According to transition-state theory on r2SCAN+rVV10, the reaction Si-O + CH3OH → Si-OCH3 + H-O of one molecule with one Si-O bond in a-SiOCN containing 11 at.% H (Si40O40N18C10H14 cell) (one site chosen for a low-lying TS, d(Si–O) = 1.63 Å, ∠Si–O–Si = 144°, 4 O on the attacked Si, 2 Si on the leaving O) (remark: not checked against measurements; the glass is a bond-switching model; no tunnelling or back reaction) has a log10(A/s⁻¹) at 900 °C (ZPE term included in A) of 11.9.